First-principles data

- amorphous Hf0.7Al0.3O1.084N0.51: r2SCAN+rVV10 (remark: a learned potential made the glass; this method failed its lab check; its conductivities tend to be low) thermal conductivity (Allen-Feldman, 100 K) 0.371 W/mK, thermal conductivity (Allen-Feldman, 150 K) 0.522 W/mK, thermal conductivity (Allen-Feldman, 200 K) 0.645 W/mK, thermal conductivity (Allen-Feldman, 250 K) 0.738 W/mK, thermal conductivity (Allen-Feldman, 400 K) 0.897 W/mK, thermal conductivity (Allen-Feldman, 500 K) 0.948 W/mK
- amorphous Zr57Al33Hf10 oxide: r2SCAN+rVV10 (remark: a learned potential made the glass) phonon heat capacity Cv(100 K) in the harmonic approximation 0.169 kJ/(kg K), phonon heat capacity Cv(150 K) in the harmonic approximation 0.274 kJ/(kg K), phonon heat capacity Cv(200 K) in the harmonic approximation 0.360 kJ/(kg K), phonon heat capacity Cv(250 K) in the harmonic approximation 0.425 kJ/(kg K), phonon heat capacity Cv(300 K) in the harmonic approximation 0.474 kJ/(kg K), phonon heat capacity Cv(400 K) in the harmonic approximation 0.537 kJ/(kg K)
- amorphous Ge29Sb19Si13Se39: r2SCAN+rVV10 (remark: a learned potential made the glass) phonon heat capacity Cv(500 K) in the harmonic approximation 0.309 kJ/(kg K), phonon heat capacity Cv(600 K) in the harmonic approximation 0.311 kJ/(kg K)
- amorphous 84Al2O3-16Nb2O5 (mol%): r2SCAN+rVV10 (remark: a learned potential made the glass) phonon heat capacity Cv(100 K) in the harmonic approximation 0.202 kJ/(kg K), phonon heat capacity Cv(150 K) in the harmonic approximation 0.355 kJ/(kg K), phonon heat capacity Cv(200 K) in the harmonic approximation 0.489 kJ/(kg K), phonon heat capacity Cv(250 K) in the harmonic approximation 0.599 kJ/(kg K), phonon heat capacity Cv(300 K) in the harmonic approximation 0.684 kJ/(kg K), phonon heat capacity Cv(400 K) in the harmonic approximation 0.802 kJ/(kg K)
- amorphous Hf0.52Al0.48O0.704N0.704: r2SCAN+rVV10 (remark: a learned potential made the glass) phonon heat capacity Cv(100 K) in the harmonic approximation 0.124 kJ/(kg K), phonon heat capacity Cv(150 K) in the harmonic approximation 0.192 kJ/(kg K), phonon heat capacity Cv(200 K) in the harmonic approximation 0.250 kJ/(kg K), phonon heat capacity Cv(250 K) in the harmonic approximation 0.296 kJ/(kg K), phonon heat capacity Cv(300 K) in the harmonic approximation 0.332 kJ/(kg K), phonon heat capacity Cv(400 K) in the harmonic approximation 0.380 kJ/(kg K)
- amorphous W25O75, N dopant on an O site (N_O), site average at EF = Ev, μ values from the N2 and O2 molecules: r²SCAN (remark: the same calculation in HSE06 failed its lab check; a learned potential made the glass) formation energy of the defect with charge +1 2.79 eV, formation energy of the defect with charge 0 4.81 eV, formation energy of the defect with charge -1 5.96 eV
- amorphous 61.7ZrO2-23.5La2O3-14.8SiO2 (mol%): r2SCAN+rVV10 (remark: a learned potential made the glass) density 5.49 g/cc
- amorphous 43.9Al2O3-24.5MgO-20.1GeO2-11.5SiO2 (mol%): r2SCAN+rVV10 (remark: a learned potential made the glass) density 3.33 g/cc
- amorphous Al0.44Si0.26B0.18Mg0.12O1.389N0.121: r2SCAN+rVV10 (remark: a learned potential made the glass) phonon heat capacity Cv(100 K) in the harmonic approximation 0.258 kJ/(kg K), phonon heat capacity Cv(150 K) in the harmonic approximation 0.427 kJ/(kg K), phonon heat capacity Cv(200 K) in the harmonic approximation 0.573 kJ/(kg K), phonon heat capacity Cv(250 K) in the harmonic approximation 0.695 kJ/(kg K), phonon heat capacity Cv(300 K) in the harmonic approximation 0.795 kJ/(kg K), phonon heat capacity Cv(400 K) in the harmonic approximation 0.943 kJ/(kg K)
- amorphous Sb33As17Se50: r2SCAN+rVV10 (remark: a learned potential made the glass) phonon heat capacity Cv(500 K) in the harmonic approximation 0.266 kJ/(kg K), phonon heat capacity Cv(600 K) in the harmonic approximation 0.267 kJ/(kg K)
- amorphous 61.3Al2O3-16.8ZrO2-15.1SiO2-6.7Li2O (mol%): r2SCAN+rVV10 (remark: a learned potential made the glass; this method failed its lab check; its conductivities tend to be low) thermal conductivity (Allen-Feldman, 300 K) 1.28 W/mK, thermal diffusivity D at room temperature 0.532 mm²/s
- amorphous Al75Si25 oxide: r2SCAN+rVV10 (remark: a learned potential made the glass) phonon heat capacity Cv(100 K) in the harmonic approximation 0.228 kJ/(kg K), phonon heat capacity Cv(150 K) in the harmonic approximation 0.398 kJ/(kg K), phonon heat capacity Cv(200 K) in the harmonic approximation 0.548 kJ/(kg K), phonon heat capacity Cv(250 K) in the harmonic approximation 0.672 kJ/(kg K), phonon heat capacity Cv(300 K) in the harmonic approximation 0.772 kJ/(kg K), phonon heat capacity Cv(400 K) in the harmonic approximation 0.914 kJ/(kg K)
- amorphous Zr33.33O66.67, C in an interstitial position (C_i), site average: HSE06 (remark: this method missed its lab check; a learned potential made the glass) vertical charge transition level above the VBM, charge +3 to +4 0.92 eV, vertical charge transition level below the CBM, charge +3 to +4 4.33 eV, vertical charge transition level above the VBM, charge +3 to +2 4.27 eV, vertical charge transition level below the CBM, charge +3 to +2 0.98 eV, vertical charge transition level above the VBM, charge +1 to +2 2.03 eV, vertical charge transition level below the CBM, charge +1 to +2 3.18 eV
- amorphous Ge36Se32Te32: r2SCAN with HSE06's shift (remark: a learned potential made the glass) refractive index n at λ = 1550 nm 3.308
- amorphous 50.4B2O3-49.6SiO2 (mol%): r2SCAN+rVV10 (remark: a learned potential made the glass) phonon heat capacity Cv(100 K) in the harmonic approximation 0.323 kJ/(kg K), phonon heat capacity Cv(150 K) in the harmonic approximation 0.470 kJ/(kg K), phonon heat capacity Cv(200 K) in the harmonic approximation 0.602 kJ/(kg K), phonon heat capacity Cv(250 K) in the harmonic approximation 0.719 kJ/(kg K), phonon heat capacity Cv(300 K) in the harmonic approximation 0.823 kJ/(kg K), phonon heat capacity Cv(400 K) in the harmonic approximation 0.993 kJ/(kg K)
- amorphous 55.8SiO2-13.9Li2O-23TiO2-7.3Al2O3 (mol%): r2SCAN with HSE06's shift (remark: a learned potential made the glass) calculated optical band gap (Tauc) 4.814 eV, refractive index n at λ = 633 nm 1.669